First-principles data

With DFT-HSE06, we obtain for the orthorhombic Ca2MgS3(010) surface [Immm] (thickness t = 13.8 Å) a calculated lowest direct band-gap energy E_dir of 3.806 eV.

With SevenNet-l3i5 (machine-learned potential), we obtain for Al substituting for Cr in MgCoCrS4 [Imma] (1 in 4) a substitutional energy of -0.71 eV.

Calculations on a freestanding sheet of monoclinic PtV2Se6 [C2/m] (2 layers thick) with r²SCAN+D3(BJ) yield a net spin moment of 0.24 μ_B/atom.

With revTPSS, we obtain for a neutral Sn vacancy defect (Vac_Sn) (next to 2 Ge and 2 Si) in orthorhombic ordered Si0.5Ge0.3Sn0.2 [Imm2] (30-atom supercell, referenced to the pure elements) (remark: doubtful: it includes the strain energy of another functional's geometry) a ΔEf of 2.04 eV.

Calculations on a (100) film of VRhAs (about 12 Å thick, with Bi for the outermost As) with DFT-PBEsol yield an electron work function of 3.92 eV.

With DFT-r2SCAN, we obtain for C14 Nb2Ni3Si a formation energy from the elements of -0.47 eV per atom.

Calculations on a neutral B-on-Ga antisite (3-fold site) in GaB3N2P2 [Cm] (32-atom cell) with rev-vdW-DF2 yield an electronic DOS in a window of about ±0.4 eV centered on the Fermi energy of 0.115 states/eV per atom.

With DFT-PBEsol, we obtain for a neutral Co vacancy defect (Vac_Co) (site 2 of 2) in hexagonal NbWCo6 [P-6m2] (24-atom supercell, referenced to the pure elements) a ΔEf of 2.24 eV.

Calculations on the cubic CaYPt2(110) surface [Fm-3m] (thickness t = 7.3 Å) with HSEsol yield a calculated E_gap of 0.00 eV.

With DFT-PBEsol, we obtain for a Li substitutional on vanadium (Li_V) (12-fold site) in tetragonal V3B2 [P4/mbm] (sublattice concentration 1/18) an electronic DOS in a window of about ±0.4 eV centered on the Fermi energy of 0.447 states/eV per atom.

Calculations on Bi substituting for Ti in Ti2NAs [P63/mmc] (1 in 16) with DFT-PBEsol yield an electronic DOS in a window of about ±0.4 eV centered on the Fermi energy of 0.438 states/eV per atom.

With HISS+SOC, we obtain for monoclinic MgCd2STe2 [Cm] a calculated lowest direct band-gap energy E_dir of 2.060 eV.